Relaxed structures from a DFT study of an O vacancy near the interface of orthorhombic Hf0.5Zr0.5O2(100) on amorphous Al2O3

They can include metastable forms and reference structures, such as a clean host or a free molecule. Learned potentials proposed many of the starting structures, and made any amorphous part.

A periodic cell (Al108Hf50O361Zr50, charge +2), relaxed in HSE06:
569
Lattice="11.3553 11.343 0 -11.2586 11.343 0 0 0 24.4208" pbc="T T T"
O -6.619 10.692 0.013
O -4.123 15.337 0.039
O 7.173 15.284 0.006
O -7.705 8.205 0.1
O 3.595 8.151 0.15
O -3.724 8.647 0.082
O 7.424 8.675 0.105
O 4.461 10.753 0.087
O 6.208 12.935 0.089
O -5.021 12.976 0.106
O -2.673 6.085 0.18
O 1.414 14.77 0.162
O 4.762 15.847 0.236
O -2.609 17.482 0.177
O 9.899 10.061 0.345
O -8.923 11.396 0.285
O -6.556 15.815 0.252
O 1.446 3.232 0.377
O -1.196 10.069 0.375
O -0.161 6.441 0.54
O 1.823 11.003 0.52
O 9.043 13.523 0.548
O -2.232 13.561 0.512
O -0.082 17.915 0.51
Zr -4.836 11.149 0.928
Zr 6.375 11.105 0.956
Zr 4.21 17.752 1.038
Zr 4.135 6.354 1.078
Zr 1.959 13.021 1.128
Zr -2.453 4.244 1.172
Zr -0.196 8.312 1.22
Zr -2.369 15.622 1.153
Zr -0.165 19.75 1.276
Hf -7.944 9.805 1.415
Hf 1.128 16.467 1.397
Hf 1.057 5.053 1.486
Hf -3.731 7.223 1.508
Hf 3.235 9.73 1.489
Hf -1.355 11.966 1.548
Zr -9.256 12.946 1.51
Hf -5.646 14.428 1.505
Hf 5.574 14.393 1.467
Hf -3.717 18.564 1.504
Hf 9.864 11.949 1.578
O 3.819 13.182 1.802
O -7.354 13.253 1.906
O -3.097 10.949 1.963
O 8.113 10.97 1.99
O 1.613 20.153 2.047
O -0.671 4.042 2.119
O 1.531 8.603 2.083
O -0.599 15.493 2.108
O -5.368 6.214 2.229
O 5.927 6.187 2.241
O -1.837 7.927 2.427
O -1.83 19.292 2.403
O 0.35 1.102 2.547
O 2.796 5.62 2.547
O 5.076 10.223 2.466
O -6.208 10.281 2.477
O 0.486 12.514 2.487
O 2.842 17.045 2.501
O -3.899 14.796 2.581
O 7.341 14.771 2.554
O -7.426 8.059 2.708
O -5.118 12.587 2.726
O 6.083 12.578 2.716
O -2.937 5.678 2.808
O 3.848 8 2.757
O 1.681 14.79 2.773
O -2.889 17.047 2.804
O -0.714 21.597 2.838
O 1.605 3.385 2.905
O -0.724 10.308 2.871
O -8.677 11.162 2.992
O 0.393 6.395 3.116
O -4.193 8.581 3.086
O 7.09 8.554 3.107
O 2.651 10.947 3.131
O 0.443 17.887 3.058
O -1.826 13.141 3.207
O 9.42 13.12 3.231
O 4.923 15.331 3.202
O -6.338 15.331 3.255
Zr -2.49 9.681 3.703
Zr 8.772 9.651 3.718
Zr 4.386 11.988 3.743
Zr -0.209 2.902 3.849
Zr 2.111 7.434 3.813
Zr -6.824 12.026 3.754
Zr -0.091 14.263 3.779
Zr 2.193 18.822 3.756
Zr -4.718 5.146 3.861
Zr -4.646 16.503 3.889
Hf -1.422 6.391 4.092
Hf -5.952 8.666 4.091
Hf 5.323 8.656 4.103
Hf -10.51 10.892 4.11
Hf 0.813 10.913 4.116
Hf -3.645 13.214 4.099
Hf 7.587 13.194 4.09
Hf 3.123 15.46 4.11
Hf -1.356 17.727 4.064
Hf 3.107 4.097 4.162
O -3.541 11.139 4.642
O 7.736 11.134 4.645
O 3.245 13.394 4.626
O 1.032 20.228 4.649
O -1.285 4.369 4.699
O -5.84 6.64 4.699
O 5.467 6.637 4.726
O 0.97 8.876 4.664
O -8.024 13.388 4.66
O -1.217 15.708 4.675
O 0.164 1.282 5.143
O 2.43 5.837 5.145
O -2.076 8.122 5.093
O -6.594 10.41 5.106
O 4.702 10.402 5.125
O 0.221 12.653 5.127
O 2.474 17.213 5.097
O -2.022 19.454 5.078
O -4.294 14.9 5.199
O 6.989 14.895 5.183
O -3.201 5.846 5.386
O -7.726 8.148 5.369
O 3.568 8.134 5.398
O -0.9 10.386 5.449
O -5.413 12.656 5.385
O 5.86 12.652 5.384
O 1.384 14.918 5.404
O -3.135 17.192 5.388
O -0.861 21.723 5.429
O 1.332 3.547 5.461
O -0.158 6.594 5.814
O -4.659 8.877 5.796
O 6.65 8.878 5.799
O -9.18 11.101 5.788
O 2.116 11.116 5.837
O -2.377 13.399 5.835
O 8.917 13.4 5.823
O 4.404 15.667 5.833
O -0.111 17.938 5.798
O -6.887 15.664 5.868
Zr -2.56 4.1 6.431
Zr 4.238 6.381 6.432
Zr -0.287 8.643 6.415
Zr -4.771 10.909 6.4
Zr 6.517 10.911 6.401
Zr -9.287 13.131 6.421
Zr 2.011 13.152 6.409
Zr -2.492 15.45 6.425
Zr 4.284 17.727 6.403
Zr -0.237 19.98 6.404
Hf 0.969 5.154 6.744
Hf -3.534 7.434 6.72
Hf -8.034 9.71 6.74
Hf -1.259 11.972 6.734
Hf 10.034 11.969 6.73
Hf 5.541 14.235 6.748
Hf 1.019 16.509 6.721
Hf -3.487 18.776 6.72
Hf 3.265 9.712 6.754
Hf -5.743 14.231 6.763
O -0.727 4.01 7.326
O -5.223 6.283 7.257
O 6.093 6.281 7.269
O 1.543 8.612 7.315
O -2.975 10.845 7.322
O 8.324 10.842 7.318
O -7.458 13.082 7.318
O 3.838 13.081 7.31
O -0.661 15.355 7.313
O 1.594 19.958 7.298
O 0.466 1.117 7.731
O 2.741 5.677 7.719
O 0.522 12.47 7.733
O 2.786 17.033 7.693
O -1.771 7.963 7.768
O -6.244 10.219 7.787
O 5.059 10.215 7.803
O -3.976 14.768 7.769
O 7.312 14.767 7.759
O -1.723 19.309 7.755
O -2.855 5.686 7.997
O -7.399 7.972 7.999
O 3.907 7.967 8.01
O -0.65 10.216 8.043
O -5.098 12.505 8.043
O 6.198 12.507 8.04
O -2.797 17.029 7.992
O -0.605 21.555 8.028
O 1.617 3.397 8.077
O 1.673 14.749 8.054
O -4.125 8.539 8.449
O 0.443 17.66 8.444
O 0.393 6.314 8.459
O 7.182 8.534 8.456
O -8.605 10.836 8.48
O 2.706 10.825 8.508
O -1.832 13.127 8.487
O 9.465 13.126 8.479
O -6.337 15.336 8.502
O 4.958 15.343 8.486
Zr -4.673 5.166 9.017
Zr 2.133 7.392 9.016
Zr -6.85 11.926 9.048
Zr -4.616 16.508 9.021
Zr 2.187 18.731 9.007
Zr -0.187 2.866 9.056
Zr -2.445 9.719 9.086
Zr 8.862 9.716 9.079
Zr 4.45 11.934 9.053
Zr -0.131 14.216 9.053
Hf -10.466 10.812 9.292
Hf 0.841 10.82 9.305
Hf 3.116 4.002 9.375
Hf -1.411 6.399 9.36
Hf -5.906 8.578 9.406
Hf 5.399 8.582 9.408
Hf -3.63 13.195 9.424
Hf 7.667 13.197 9.419
Hf 3.162 15.348 9.372
Hf -1.357 17.735 9.354
O -5.912 6.543 9.832
O 5.389 6.543 9.834
O 0.954 8.818 9.935
O 1.004 20.155 9.918
O -1.196 4.381 10.018
O -3.569 11.173 9.982
O 7.737 11.175 9.981
O -8.032 13.311 9.955
O 3.264 13.318 9.952
O -1.169 15.715 10.001
O 2.462 5.733 10.239
O 2.52 17.082 10.234
O 0.213 1.187 10.296
O 0.265 12.543 10.299
O -4.219 14.933 10.349
O 7.099 14.94 10.339
O -1.994 8.124 10.423
O -1.944 19.46 10.412
O -6.546 10.332 10.504
O 4.759 10.341 10.52
O -3.179 17.229 10.544
O -3.221 5.886 10.552
O -0.979 10.44 10.639
O 10.325 10.429 10.626
O 1.328 3.47 10.724
O -7.763 8.061 10.666
O 3.537 8.071 10.662
O -5.499 12.684 10.717
O 5.807 12.697 10.716
O 1.372 14.83 10.725
O -4.511 8.893 11.008
O 6.79 8.9 11.013
O -0.173 6.627 11.181
O -9.178 10.919 11.183
O 2.121 10.93 11.202
O -2.353 13.369 11.167
O 8.96 13.373 11.159
O -6.886 15.582 11.246
O 4.428 15.583 11.226
O -0.12 17.958 11.175
Zr -9.371 12.892 11.522
Zr 1.928 12.907 11.534
Zr 4.112 6.284 11.628
Zr 4.161 17.621 11.638
Zr -0.182 20.095 11.645
Zr -2.672 4.161 11.656
Zr -0.241 8.764 11.65
Zr -4.777 10.852 11.7
Zr 6.535 10.866 11.696
Zr -2.624 15.501 11.652
Hf 0.798 5.053 11.866
Hf 0.852 16.4 11.899
Hf -3.421 7.414 11.966
Hf -3.37 18.76 11.956
Hf -7.908 9.538 12.115
Hf 3.405 9.551 12.111
Hf 10.065 11.944 12.161
Hf -1.245 11.958 12.181
Hf -5.922 14.06 12.213
Hf 5.375 14.076 12.226
O -5.391 6.836 12.341
O 5.915 6.835 12.342
O -0.845 4.126 12.664
O 2.345 5.935 12.714
O -2.856 10.675 12.706
O 8.451 10.677 12.705
O -0.799 15.462 12.656
O 2.416 17.267 12.732
O 1.505 8.546 12.8
O -7.842 13.309 12.767
O 3.467 13.319 12.767
O 1.565 19.874 12.785
O 0.393 1.634 12.922
O 0.44 12.982 12.934
O -4.159 14.726 12.962
O 7.151 14.73 12.96
O -2.973 5.706 13.11
O -1.612 8.086 13.14
O -0.191 10.355 13.133
O -2.919 17.051 13.086
O -1.572 19.427 13.12
O -0.131 21.692 13.105
O -6.094 9.787 13.182
O 5.218 9.794 13.204
O -5.133 12.247 13.21
O 6.164 12.255 13.207
O -7.48 7.704 13.447
O 3.824 7.716 13.398
O -3.898 8.25 13.832
O 7.401 8.249 13.832
O -1.885 1.964 13.896
Al -0.35 2.954 13.927
O 1.367 3.877 13.907
Al -5.659 7.787 13.892
Al 5.637 7.82 13.87
O -8.432 10.429 13.902
O 2.876 10.437 13.907
O -1.83 13.31 13.905
Al -0.292 14.322 13.946
O 1.417 15.212 13.916
Al 2.117 7.187 14.001
Al 2.162 18.501 14.047
Al -2.611 9.504 14.072
Al 8.686 9.502 14.074
O 4.461 15.143 14.133
Al 2.882 2.879 14.191
Al 1.206 9.913 14.2
Al 2.94 14.245 14.192
O -6.837 15.094 14.159
Al 1.253 21.249 14.194
Al -3.346 14.054 14.355
Al 7.963 14.064 14.353
O 0.321 6.374 14.489
O 0.364 17.704 14.451
Al -1.126 7.352 14.744
Al -3.547 17.077 14.726
Al -1.069 18.696 14.73
Al -3.611 5.733 14.756
O -5.363 6.07 14.792
O 5.965 6.071 14.788
Al -4.844 11.651 14.837
Al 6.456 11.662 14.831
Al -7.073 9.912 14.99
Al 4.229 9.946 14.998
Al 4.556 5.131 15.169
Al 4.528 16.518 15.194
O 2.837 5.867 15.269
O 1.62 8.409 15.299
O -3.499 10.539 15.264
O 7.781 10.539 15.256
O 1.61 19.756 15.288
O -3.217 4.125 15.425
Al 0.892 4.916 15.354
O -1.249 9.038 15.426
O -3.17 15.474 15.399
Al 1.011 16.303 15.401
O 2.806 17.153 15.361
O -1.226 20.386 15.394
O -5.989 8.511 15.489
O 5.257 8.499 15.487
O -4.261 13.138 15.497
O 7.047 13.147 15.488
O -0.523 3.833 15.589
O -10.538 10.961 15.638
O 2.402 13.433 15.552
O -8.979 13.471 15.558
O -0.458 15.213 15.584
O 0.803 10.942 15.672
O -2.322 17.928 15.731
O -2.362 6.583 15.752
O -6.233 11.29 15.788
O 5.076 11.314 15.804
O -8.037 9.868 16.51
O 3.265 9.938 16.535
Al -9.642 12.249 16.501
Al 1.724 12.237 16.512
Al -0.262 9.929 16.619
Al -1.899 15.34 16.642
Al -0.247 21.288 16.586
Al -1.953 3.947 16.669
Al -3.05 10.282 16.949
O 4.502 16.233 16.945
Al 2.249 19.96 16.947
O 4.397 4.933 16.964
Al -5.144 8.127 16.991
Al 6.13 8.132 16.98
Al 2.234 8.661 16.951
Al 8.204 10.287 16.951
Al 2.897 5.841 17.058
O 1.233 5.218 17.172
Al -3.937 13.326 17.191
Al 7.363 13.313 17.183
O 1.207 16.561 17.223
O -2.244 2.297 17.304
O -3.402 8.608 17.347
O 7.86 8.604 17.313
O -2.183 13.678 17.257
O -4.621 6.436 17.422
O 9.804 10.877 17.439
O -4.639 17.791 17.443
O -1.452 10.883 17.467
Al -6.964 10.961 17.458
Al 4.356 11.002 17.486
Al 2.965 16.988 17.462
Al -2.723 6.847 17.69
O 7.303 11.614 17.731
O 0.529 12.724 17.75
Al -2.704 18.202 17.659
O 0.44 1.362 17.776
O 3.097 7.376 17.801
O 0.748 9.108 17.844
O -3.876 11.63 17.755
O -8.49 11.926 17.799
O 3.115 18.702 17.777
O 0.754 20.489 17.816
O -5.933 9.373 17.93
O 5.368 9.4 17.921
O 2.849 11.977 17.864
O 6.49 14.545 17.915
O -4.835 14.567 17.88
Al -5.352 16.195 17.918
Al 5.992 16.191 17.899
O -2.285 5.051 17.998
O -2.313 16.407 17.984
Al -1.143 12.558 18.157
O -0.883 7.068 18.315
Al 10.121 12.507 18.257
O -0.941 18.457 18.269
Al 0.283 5.754 18.601
Al 0.261 17.168 18.606
O -6.131 11.627 18.898
O 5.086 11.573 19.045
Al -9.618 12.351 19.141
Al 1.685 12.433 19.169
Al 0.117 8.236 19.334
O 3.142 16.67 19.287
Al 0.08 19.647 19.31
O 1.387 6.812 19.511
Al -4.32 11.391 19.451
Al 6.937 11.446 19.458
O 1.246 18.317 19.514
Al -6.305 9.165 19.607
Al 5.035 9.276 19.607
O -3.287 6.783 19.713
O 1.683 14.183 19.739
O -5.552 16.267 19.675
O 5.905 16.283 19.659
O -3.338 18.111 19.741
Al 3.1 18.557 19.749
O -1.142 2.097 19.815
O -0.422 4.668 19.776
O -8.087 9.151 19.825
O 3.245 9.32 19.838
O -1.109 13.403 19.761
O -0.451 16.04 19.759
O 1.649 2.675 19.916
O -6.304 7.438 19.867
Al 3.019 7.523 19.936
O 4.912 7.506 19.896
O 8.811 11.534 19.904
Al -2.241 5.107 19.96
O 0.53 11.147 19.99
O -10.783 11.168 20.01
Al -2.258 16.461 19.953
O -2.527 11.448 20.1
O -1.462 20.215 20.101
O -1.387 8.839 20.169
Al 3.068 15.215 20.233
O -3.207 3.696 20.326
Al -4.973 6.442 20.34
Al 6.232 6.437 20.341
O 4.47 14.17 20.282
O -3.2 15.022 20.298
O -4.957 10.034 20.392
O 6.44 10.027 20.395
O -8.404 11.809 20.389
Al -6.665 12.25 20.42
Al 4.458 12.426 20.446
O -4.477 12.925 20.358
O 6.827 12.96 20.372
O -6.779 14.018 20.395
Al 0.085 14.512 20.4
Al 6.291 14.719 20.435
Al 0.061 3.144 20.477
O 2.774 11.926 20.527
Al -5.042 14.695 20.472
Al -1.072 10.565 20.648
Al 10.191 10.562 20.572
Al -2.699 13.286 20.649
Al 8.613 13.319 20.645
Al -9.227 10.203 20.747
Al 2.025 10.292 20.766
O 0.957 8.816 20.925
O 0.839 20.291 20.995
Al -8.308 14.154 21.114
Al -2.371 19.012 21.142
Al -2.371 7.658 21.152
O -1.951 5.958 21.57
O -1.941 17.317 21.565
O 3.023 7.183 21.84
O 3.099 18.512 21.799
O 2.535 15.638 21.924
O 7.689 8.623 22.046
O -3.519 8.698 22.014
O -6.281 11.611 22.033
O 4.987 11.66 21.978
O 2.353 4.228 22.058
O -4.825 6.238 22.073
Al 6.218 10.323 22.131
O 0.231 14.102 22.114
O -4.935 17.577 22.072
O 0.079 2.731 22.201
Al -5.024 10.308 22.164
O 10.008 10.577 22.303
O -5.063 14.866 22.287
O 6.185 14.88 22.252
Al 0.269 8.123 22.41
O -8.481 10.078 22.389
O 2.734 10.121 22.43
O -0.928 10.494 22.392
O -2.535 13.433 22.415
O 8.684 13.392 22.43
O 0.466 6.363 22.457
O -5.967 8.835 22.534
O 5.227 8.892 22.542
O 0.532 17.737 22.473
Al 0.334 19.487 22.459
Al 2.187 17.252 22.634
Al 2.106 5.876 22.671
O -8.463 13.152 22.667
Al -7.666 8.551 22.78
O -1.425 7.957 22.93
Al 3.533 8.579 22.871
Al 1.801 14.341 22.913
O -1.396 19.342 22.879
Al 1.562 2.983 23.12
Al -4.663 7.763 23.096
Al 6.505 7.756 23.1
Al 3.638 11.501 23.14
Al -7.721 11.515 23.195
Al -1.232 5.988 23.321
Al 7.198 13.842 23.329
Al -1.198 17.377 23.295
Al 8.687 9.519 23.39
Al -2.441 9.556 23.403
O 7.332 10.845 23.395
O -3.836 10.857 23.396
O 2.752 12.973 23.402
Al -1.079 13.835 23.438
Al -3.985 13.876 23.38
Al -5.237 16.319 23.415
Al 6.103 16.338 23.403
Al -1.245 2.441 23.467
Al -0.113 22.032 23.627
O -1.233 4.207 23.835
O 0.851 8.922 23.831
Al 0.277 10.672 23.826
O -1.189 15.603 23.797
O 0.786 20.513 23.827
O -0.238 1.003 24.212
O -0.117 12.434 24.218
O -5.382 6.688 24.316
O 5.891 6.657 24.338
O 2.397 5.77 24.403
O 2.495 17.184 24.359
